Simulation summary

the Ta adatom on the Si/Ta-terminated (101) surface of CuAl2-type Ta2Si (ideal cut, lowest-energy termination) was studied in r²SCAN (remark: this method missed its lab check on pure metals' adatoms; its lowest form is Ta on Si's site plus Si adatom; a lower path may exist; this ideal face wouldn't be stable in equilibrium), where its E_m (⊥ [-1-11]) equals 2.76 eV, its E_a of diffusion ⊥ [-1-11], formation energy included, stoichiometric crystal at 300 °C equals 3.07 eV and its transition-state energy above the lowest-lying metastable state on the migration path across [-1-11] equals 2.51 eV.